{"compound": "AlSi₅Sr₄Zn₂", "space_group": "P6̄m2, hexagonal", "method": "r²SCAN", "mean ε2 over 800–2500 nm (interband only, no Drude term)": 11}